First-principles data

At the r²SCAN+rVV10 level, AlNi$_{2}$Li in Fm$\bar{3}$m, no. 225 shows a shear modulus G of 65 GPa and an elastic modulus of 167 GPa.

At the r²SCAN+rVV10 level, quartz-type BPO$_{4}$ shows a shear modulus G of 90 GPa and an elastic modulus of 208 GPa.

According to r²SCAN, NbHfP in Pnma, no. 62 has a shear modulus G of 108 GPa and an elastic modulus of 272 GPa.

At the r²SCAN level, CrAgP$_{2}$S$_{6}$ in P$\bar{3}$1c, no. 163 shows a shear modulus G of 13 GPa and an elastic modulus of 32 GPa.

At the r²SCAN+rVV10 level, Cu$_{2}$SiTe$_{3}$ in Cc, no. 9 shows a shear modulus G of 29 GPa and an elastic modulus of 75 GPa.

According to r²SCAN+rVV10, ZnCaNI in Pbca, no. 61 has a shear modulus G of 15 GPa and an elastic modulus of 41 GPa.

According to r²SCAN, GaBa$_{3}$N$_{3}$ in P6$_{3}$/m, no. 176 has a shear modulus G of 22 GPa and an elastic modulus of 57 GPa.

According to r²SCAN, AgScGeSe3 in R3m has a shear modulus G of 20 GPa and an elastic modulus of 54 GPa.

According to r²SCAN+rVV10, SiTe in Fm$\bar{3}$m, no. 225 has a shear modulus G of 47 GPa and an elastic modulus of 111 GPa.

At the r²SCAN level, Y2BeO4 in Pnma shows a shear modulus G of 64 GPa and an elastic modulus of 163 GPa.

At the r²SCAN+U level, Al$_{2}$AuCuO$_{4}$ in P$\bar{6}$m2, no. 187 shows a shear modulus G of 80 GPa and an elastic modulus of 211 GPa.

At the r²SCAN+U level, Mo$_{4}$Tl$_{2}$O$_{13}$ in R3, no. 146 shows a shear modulus G of 23 GPa and an elastic modulus of 57 GPa.

At the r²SCAN level, TiNb2O3 in P4/mmm shows a shear modulus G of 149 GPa and an elastic modulus of 372 GPa.

At the r²SCAN+rVV10 level, SnInBiGeTe$_{6}$ in R3, no. 146 shows a shear modulus G of 14 GPa and an elastic modulus of 34 GPa.

At the r²SCAN level, CrNiO$_{4}$ in Cmcm, no. 63 shows a shear modulus G of 57 GPa and an elastic modulus of 140 GPa.

At the r²SCAN+rVV10 level, CsRuC$_{3}$N$_{3}$ in P4bm, no. 100 shows a shear modulus G of 30 GPa and an elastic modulus of 81 GPa.

According to r²SCAN, Ga$_{4}$As$_{3}$N in P$\bar{4}$3m, no. 215 has a shear modulus G of 52 GPa and an elastic modulus of 130 GPa.

At the r²SCAN level, skutterudite Ir$_{2}$Sn$_{3}$Te$_{3}$ in R$\bar{3}$, no. 148 shows a shear modulus G of 58 GPa and an elastic modulus of 144 GPa.

According to r²SCAN, ilmenite-type ZnGeO$_{3}$ in R$\bar{3}$, no. 148 has a shear modulus G of 62.5 GPa and an elastic modulus of 169 GPa.

At the GGA-PBEsol level, Ir$_{2}$Mg$_{3}$ in I4/mmm, no. 139 shows a shear modulus G of 57 GPa and an elastic modulus of 144 GPa.

According to r²SCAN, Ag4MoO4 in I-4 has a shear modulus G of 17 GPa and an elastic modulus of 46 GPa.

At the r²SCAN level, LaGeAsO$_{6}$ in P312, no. 149 shows a shear modulus G of 71 GPa and an elastic modulus of 187 GPa.

According to r²SCAN, Cu$_{2}$CmBS$_{4}$ in P3$_{1}$21, no. 152 has a shear modulus G of 45 GPa and an elastic modulus of 116 GPa.

At the r²SCAN+U level, NiCoO3 in P-1 shows a shear modulus G of 109 GPa and an elastic modulus of 278 GPa.